Computed values

LaSc2Fe [P4/mmm] was studied in r²SCAN, where its reflectance (λ = 450 nm) equals 55 %, its reflectance (λ = 550 nm) equals 59 %, its reflectance (λ = 633 nm) equals 61 % and its reflectance (λ = 650 nm) equals 61 %.